First-principles data

According to PET-MAD-S 1.6+D3(BJ) (machine-learned potential), Zr4S7Se (P3m1) has an elastic tensor component C44 of 9.91 GPa and a ν_H of 0.234.
At the GGA-PBE level, AgGaSeS (I212121) shows a volume per atom of 24.0 Å³ per atom.
According to r²SCAN, CoPtGeSi (Pmn21) (remark: doubtful: it includes the strain energy of another functional's geometry) has a ΔH_f of -0.43 eV per atom.
At the PET-OMat-S (machine-learned potential) level, Co2PBi (P-6m2) shows a ΔH_f of -0.07 eV per atom.